[GGA-PBEsol] Be₆Cu₃Co₅ (P4/mmm, #123): density = 7.06 g/cm³, energy above competing phases = 57 meV/atom, states at Fermi level = 0.66 per eV per atom